First-principles data

According to r²SCAN, the (100) surface of MgCdS2 in P-4m2 (ending in MgS over CdS, from the bulk band edges) has an ionization energy of 6.35 eV. At the r²SCAN level, the (111) surface of Co2CrAl in Fm-3m (ending in Co over Al) shows a work function of 3.71 eV. At the PBE0 level, a vacancy–H defect pair (V_{Sc}–Hᵢ) in cubic Sc₂O₃ in Ia-3 shows a binding energy (positive if they attract) (v_Sc(-1) + H_i(+1) → v_Sc–H_i(0)) of 1.68 eV, a binding energy (positive if they attract) (v_Sc(-3) + H_i(+1) → v_Sc–H_i(-2)) of 2.00 eV and a binding energy (positive if they attract) (v_Sc(-3) + H_i(-1) → v_Sc–H_i(-4)) of -0.74 eV. According to r²SCAN, a (111) slab of TaHf₃N in Pm-3m (half a layer of N termination above Hf₃Ta) has a work function of 4.49 eV. According to HSE06, an Al–Si defect pair (Al_{Si}–Si_{Hf}) in hafnon (HfSiO₄) (remark: Al_Si–Si_Hf can rearrange into a lower defect; the host may rearrange around Al_Si–Si_Hf(+2); shallow levels aren't counted) has a highest stable charge of 2 e. At the r²SCAN level, a (10-10) slab of Al₃PdCa₂ in P6₃/mmc (Ca₂Al termination above 2 Al) shows a surface energy of 0.92 J/m2. According to HSE06, a (311) slab of In₂CaO₄ in Fd-3m (half a layer of In termination above 3 O, from the bulk band edges) has an ionization energy of 6.44 eV. According to r2SCAN+rVV10, PdGeTe₄ in P2/m has an energy of formation of -0.17 eV/atom.